DFT results

4H-SiC (P63mc) with Te on 0.781% of the C sites (3.8×10²⁰ cm⁻³), periodic array of neutral dopants, site beside 4 Si (hexagonal), at the undoped r2SCAN lattice, site symmetry m, no spin-orbit coupling
functional: TASK on r²SCAN geometries
remark: not checked against measurements; another form is close in energy, and other methods may prefer it
calculated centre of gravity of the lowest impurity band in the gap above the valence-band edge: 0.12 eV
calculated onset of the lowest impurity band in the gap relative to E_VBM: -0.02 eV
calculated upper edge of the lowest in-gap impurity band above the VBM: 0.31 eV
occupancy of the lowest in-gap impurity band: 100 %
percentage of the lowest impurity band in the gap residing on Te: 18 %
fraction on the neighbours of Te of the lowest impurity band in the gap: 4 %